First-principles data

a shorted capacitor of tetragonal (P4mm) BaTiO3 (001) between Pt(001) electrodes, 17 cation planes thick, ending in TiO2, fcc Pt strained to fit the film, abrupt single-domain model, with Al in place of all the outermost cations at its top interface, polarized toward the top interface
functional: LDA on r2SCAN+rVV10 geometries
remark: not checked against measurements; carriers spilled into the film in r2SCAN+rVV10, so barriers and fields reflect a pinned band edge, not the interface; carriers spilled into the film in r2SCAN+rVV10, so barriers and fields reflect a pinned band edge, not the interface in the reference capacitor
shift of the top interface's electron barrier from the stoichiometric interface's: 0.04 eV

shorted FeCAP made of (111)-oriented Pca21 ZrO2 and Ru(0001) electrodes, 6 cation planes thick, hcp Ru strained to fit the film, abrupt single-domain model, polarization counted from cubic fluorite, with 1/2 O removed for each outermost cation at its top interface, polarized toward the top interface
functional: r2SCAN+rVV10
remark: not checked against measurements
shift of the top interface's electron barrier from the stoichiometric interface's: -0.43 eV

shorted FeCAP made of (111)-oriented Pca21 Hf0.5Zr0.5O2 and Ru(0001) electrodes, 6 cation planes thick, ordered alloy, hcp Ru strained to fit the film, abrupt single-domain model, polarization counted from cubic fluorite, with Sr in place of all the outermost cations and 1 O removed for each outermost cation at its top interface, polarized toward the top interface
functional: TASK on r2SCAN+rVV10 geometries
remark: not checked against measurements; rough, as the potential in the film isn't linear
shift of the top interface's electron barrier from the stoichiometric interface's: 0.65 eV

a shorted capacitor of wurtzite Al0.67Sc0.33N (0001) between Pt(111) electrodes, 8 cation planes thick, ordered alloy with zigzag chains of the rarer cation, fcc Pt strained to fit the film, single domain, with 1/3 F added for each outermost cation at its top interface, polarized away from the top interface
functional: PBEsol on r2SCAN+rVV10 geometries
remark: not checked against measurements; an interface reacted
shift of the top interface's electron barrier from the stoichiometric interface's: 0.20 eV